First-principles data

Task: estimate the r²SCAN with hybrid band edges result for the amorphous Al0.9Hf0.1O1.55/GaN interface (remark: a learned potential made the glass; this method failed a lab check: barrier for electrons).
Answer: conduction band offset (Al0.9Hf0.1O1.55 relative to GaN) 2.378 eV